r²SCAN molecular dynamics predicts that one impact of a neutral 15 eV Ar atom on fluorinated monoclinic HfO2(-111) with 18.3 × 10¹⁴ F atoms/cm² (incident along the normal, on a line that passes 1.14 Å from F 1.0 Å above the top and 1.30 Å from Hf 0.5 Å below the top, slab at 0 K) (remark: not checked against measurements; the total energy wasn't well conserved; one trajectory, not a mean) has a KE of reflected Ar of 2.49 eV and a percentage of initial kinetic energy retained by the reflected argon of 16.6 %.